Computed values

HfSnSe2S2 in P1 by TPSS (remark: doubtful: it includes the strain energy of another functional's geometry) → energy of mixing from HfSnS4 and HfSnSe4 in the Pc structure 15.02 meV/atom